According to HSE06 on r2SCAN geometries, an H atom (neighbours Ga at 1.72 Å (which has 4 O), Ga at 1.82 Å (4 O); nearest O at 2.31 and 2.41 Å) at an O vacancy holding one H (charge +1; as H on metal; the missing O was bonded to 4 Ga; nearest metals Ga at 1.8 Å, Ga at 2.0 Å, Ga at 2.2 Å, Ga at 2.2 Å and Ga at 3.3 Å) in a-In-Ga-O (cation ratio In:Ga = 1:2) (remark: such values missed their lab check, which had only other elements; a learned potential made the glass) has a C_Q(²H) of -0.041 MHz and an EFG tensor asymmetry of 0.60.
At the LAK on r2SCAN geometries level, an H atom (of a hydroxyl; nearest O at 0.970 and 2.08 Å; its O has In at 2.14 Å (which has 6 O), In at 2.45 Å (6 O)) at interstitial H (charge -1; as a hydroxyl; nearest metals Zn at 2.5 Å, In at 2.7 Å, Ga at 2.9 Å, In at 3.0 Å and In at 3.0 Å) in amorphous phase of InGaZnO4 (270 K/ps quench) (remark: such values missed their lab check, which had only other elements; a learned potential made the glass; it may ionize in a larger cell; metals trap two of the electrons, and in HSE06 such forms are almost never as stable as charge +1) shows a C_Q(²H) of 0.281 MHz and an EFG tensor asymmetry of 0.03.
At the DFT-r2SCAN level, an H atom (neighbours Ga at 1.62 Å (which has 4 O), Ga at 1.96 Å (4 O); nearest O at 2.41 and 2.41 Å) at interstitial H (charge -1; as H on metal; nearest metals Ga at 1.6 Å, Ga at 2.0 Å, Ga at 2.7 Å, Ga at 2.8 Å and Ga at 3.2 Å) in amorphous Ga2O3 (remark: such values missed their lab check, which had only other elements; a learned potential made the glass; usually not the lowest form at this charge) shows a C_Q(²H) of 0.051 MHz and an EFG tensor asymmetry of 0.57.
According to HSE06 on r2SCAN geometries, an H atom (of a hydroxyl; nearest O at 0.970 and 2.37 Å; its O has Zn at 2.03 Å (which has 5 O), Zn at 2.07 Å (4 O), In at 2.48 Å (6 O)) at interstitial H (charge -1; as a hydroxyl; nearest metals Zn at 2.4 Å, Zn at 2.5 Å, Zn at 2.6 Å, In at 2.8 Å and Zn at 3.1 Å) in amorphous oxide with a metal composition of In:Ga:Zn = 1:1:2 (remark: such values missed their lab check, which had only other elements; a learned potential made the glass; it may ionize in a larger cell; metals trap two of the electrons, and in HSE06 such forms are almost never as stable as charge +1) has a C_Q(²H) of 0.291 MHz and an EFG tensor asymmetry of 0.05.
At the LAK on r2SCAN geometries level, an H atom (of a hydroxyl; nearest O at 0.978 and 2.18 Å; its O has Zn at 2.06 Å (which has 4 O), In at 2.23 Å (5 O), In at 2.42 Å (6 O)) at interstitial H (charge +1; as a hydroxyl; nearest metals Zn at 2.5 Å, In at 2.7 Å, In at 2.8 Å, In at 3.2 Å and In at 3.2 Å) in amorphous oxide with a metal composition of In:Ga:Zn = 2:1:1 (remark: such values missed their lab check, which had only other elements; a learned potential made the glass) shows a C_Q(²H) of 0.259 MHz and an EFG tensor asymmetry of 0.04.
At the LAK on r2SCAN geometries level, an H atom (neighbours Ga at 1.58 Å (which has 3 O); nearest O at 2.57 and 2.67 Å) at an O vacancy holding one H (charge -1; as H on metal; the missing O was bonded to 2 In and 1 Ga; nearest metals In at 1.4 Å, In at 1.8 Å, Ga at 2.3 Å, Zn at 3.4 Å and Zn at 3.4 Å) in amorphous In-Ga-Zn oxide (In:Ga:Zn = 1:3:2) (remark: such values missed their lab check, which had only other elements; a learned potential made the glass; metals trap two of the electrons, and in HSE06 such forms are almost never as stable as charge +1) shows a C_Q(²H) of 0.074 MHz and an EFG tensor asymmetry of 0.05.
According to DFT-r2SCAN, an H atom (neighbours In at 1.78 Å (which has 5 O), Zn at 1.82 Å (4 O); nearest O at 2.46 and 2.46 Å) at interstitial H (charge -1; as H on metal; nearest metals In at 1.8 Å, Zn at 1.8 Å, In at 2.8 Å, Zn at 2.8 Å and Zn at 3.0 Å) in amorphous oxide with a metal composition of In:Ga:Zn = 3:1:2 (remark: such values missed their lab check, which had only other elements; a learned potential made the glass; usually not the lowest form at this charge; includes a lasting rearrangement of the glass) has a C_Q(²H) of 0.061 MHz and an EFG tensor asymmetry of 0.22.